Calculated properties

r2SCAN gives the monoclinic ordered CdS0.4Se0.4Te0.2 (010) surface [Cm] (4.3 Å thick layer) an E_vac − E_VBM of 6.01 eV.
HSE06 predicts that the rhombohedral W4Mo3 (11-20) surface [R3m] (11.1 Å thick layer) (remark: doubtful: it includes the strain energy of another functional's geometry) has a surface energy σ of 3.57 J/m^2.
r2SCAN gives Bi substituting for Ti in Ca4TiN4 [P-1] (1 in 4) a substitution energy of 6.70 eV.
PBEsol predicts that monoclinic ordered Cs1.5Rb0.5AuSb [Pm] has a unit-cell edge length a of 6.653 Å, a b lattice parameter of 7.029 Å and a lattice constant c of 7.198 Å.
PET-OMat-S (machine-learned potential) predicts that a neutral V_Al center (site 1 of 2) in rhombohedral ordered Sc0.4Ga0.2Al0.4N [R3m] (pure-element reservoirs, 40-atom supercell) has an E_form of 7.25 eV.
r2SCAN predicts that a (100) film of LaSnO (film thickness ~10 Å, plane indexed on the ordered lattice, Lu replacing the outermost La atoms) (remark: doubtful) has a WF of 3.49 eV.
mBEEF gives a Bi_Te center in a sheet of TaWS3Te (1 of 6 replaced) (remark: doubtful) a WF of 5.97 eV.
EAM (force field) gives the hexagonal TaWCo4 (10-10) surface [P6_3mc] (4.0 Å thick layer) a surface energy σ of 2.45 J/m^2.
HSE06 gives the monoclinic YMoN3 (110) surface [P2_1/m] (6.0 Å thick layer) an EA of 3.45 eV.
TPSS predicts that monoclinic Sr2HfPbO6 [P2_1/c] (remark: doubtful: it includes the strain energy of another functional's geometry) has an E_f of -2.60 eV atom⁻¹.
HISS gives a (001) film of Mg5In2Sn2 (film thickness ~12 Å, plane indexed on the ordered lattice, Cd replacing the outermost In atoms) a calculated E_gap of 0.00 eV.
r2SCAN+rVV10 predicts that orthorhombic Ba3Au [Cmcm] has a volume per atom of 47.0 Å³ per atom.
HSE12s predicts that the hexagonal Y3PtPd2In3 (10-10) surface [P-62m] (6.6 Å thick layer) has a WF of 3.09 eV.
WC predicts that a Te_As center in chalcopyrite ZnSiAs2 (1 of 16 replaced) (remark: doubtful: it includes the strain energy of another functional's geometry) has a substitution energy of 1.31 eV.
r2SCAN predicts that a neutral V_Ir center (site 2 of 2) in tetragonal Ir3Pt [I4/mmm] (cell size N_atoms = 32) has a density of states within about 0.4 eV of the Fermi energy of 1.069 states/eV per atom.
HSE06 gives a Br_I center in a sheet of AcFI2 (1 of 18 replaced) an EA of 2.93 eV.